Calculated properties

Ti-Al compound TiAl (P4/mmm), P at a vacancy trap on the Al sublattice, 8 Ti and 4 Al around the phosphorus atom; RPBE on rescaled r²SCAN geometries (remark: not checked against measurements; run without spin, though r2SCAN would give the crystal moments); Eb of interstitial P to the vacancy (no ZPE, Eb > 0 for attraction) 3.93 eV; energy released when the vacancy captures an interstitial P atom (positive if exothermic, with r²SCAN zero-point correction) 3.98 eV
Rh (Fm-3m), vacancy-trapped phosphorus, P in 12-fold Rh coordination; RPBE on rescaled r²SCAN geometries (remark: not checked against measurements); Eb of interstitial P to the vacancy (no ZPE, Eb > 0 for attraction) 2.44 eV
TiSi2 (Fddd), P trapped at a vacancy of Ti, P next to 7 Si and 4 Ti, one Si atom moved from its own site to a site of Ti; RPBE on rescaled r²SCAN geometries (remark: not checked against measurements; a lower, broken-up form of the interstitial isn't counted); Eb of interstitial P to the vacancy (no ZPE, Eb > 0 for attraction) 2.23 eV; energy released when the vacancy captures an interstitial P atom (positive if exothermic, with r²SCAN zero-point correction) 2.23 eV
Ru (P63/mmc), P trapped at a vacancy, P next to 12 Ru; r²SCAN (remark: not checked against measurements; the small cell strains the interstitial, raising its energy); Eb of interstitial P to the vacancy (no ZPE, Eb > 0 for attraction) 5.82 eV; vacancy trapping energy of interstitial phosphorus with zero-point correction (positive when trapping is favorable) 5.89 eV